Computed values

Compound, Case, Method, Remark, ⁷¹Ga NMR quadrupolar coupling parameter C_Q [MHz], Electric field gradient asymmetry parameter
amorphous InGaZnO4, "Ga atom (bonded to 4 O; 2.24 Å from the defect) at an O vacancy holding one H (charge +1; as H on metal; the missing O was bonded to 3 In and 1 Ga; nearest metals In at 2.1 Å, In at 2.2 Å, Ga at 2.3 Å, In at 2.3 Å and Ga at 3.3 Å)", r2SCAN, such values missed their lab check; a learned potential made the glass, -23.4, 0.86